We ran PBEsol on r2SCAN+rVV10 geometries on a freestanding HfO$_2$ membrane with (001) faces and 6 cation layers, derived from the antipolar orthorhombic Pbca polymorph (orientation referred to a 10.0 Å × 5.2 Å × 5.0 Å cell, in-plane strain ε$_{xx}$ = ε$_{yy}$ = +3%, uncovered faces) (remark: not checked against measurements) and found that its surface formation energy (mean of both faces, relative to the equally strained crystal) is 1.69 J/m^2, its total energy minus that of the strain-free bulk P21/c structure is 612.4 meV per cation, its total energy of the uncleaved crystal at matching strain relative to that of undeformed monoclinic bulk (space group P21/c) is 127.9 meV per cation and its absolute difference in E$_{vac}$ between the top and bottom surfaces is 0.00 eV.